SevenNet-0 (machine-learned potential) predicts that Y2ScIrIn3Sn2 (Amm2, #38) (remark: doubtful: it relaxed to a cell whose proportions differ from the given one's by over 8%) has a bulk modulus of 59 GPa. MACE-MPA-0 (machine-learned potential) gives InGa2B2As5 (R3m) a bulk modulus of 67 GPa. SevenNet-l3i5 (machine-learned potential) gives Sr2Ni3ZnGe4 (P-4m2, #115) a bulk modulus of 77 GPa. MACE-MPA-0 (machine-learned potential) gives SrNi3B (Imma, #74) a bulk modulus of 94 GPa. hybrid DFT (HSE06) gives Mg4Ta2Pd3Pt3 (P4/mmm, #123) a bulk modulus of 142 GPa. MACE-MPA-0 (machine-learned potential) predicts that Ti3Fe2Pd (P4/mmm, #123) has a bulk modulus of 146 GPa. DFT-PBEsol predicts that Rb2CaSnTe4 (I-42m) has a bulk modulus of 17 GPa. PET-OMat-S (machine-learned potential) gives LiZrRhPb (F-43m, #216) a bulk modulus of 112 GPa. DFT (r2SCAN) gives GaAl3SbAs3 (P3m1, #156) a bulk modulus of 68 GPa. PET-OMat-S (machine-learned potential) gives PtNi8 (I4/mmm) a bulk modulus of 206 GPa. DFT (r2SCAN) predicts that ytterbium tantalate (I41/amd, #141) has a bulk modulus of 152 GPa. DFT-PBEsol gives K2ScRuO6 (Fm-3m, #225) a bulk modulus of 144 GPa. PET-OMat-S+D3(BJ) (machine-learned potential) gives Sb2Ga2S5Se (C2, #5) a bulk modulus of 35 GPa. SevenNet-l3i5 (machine-learned potential) predicts that Sr2MoCdO6 (Fm-3m, #225) has a bulk modulus of 123 GPa. hybrid DFT (HSE06) gives Pt5ZnSi (P4/mmm) a bulk modulus of 225 GPa. DFT (r2SCAN) gives NbPt2Al5 (I4/mmm) a bulk modulus of 147 GPa.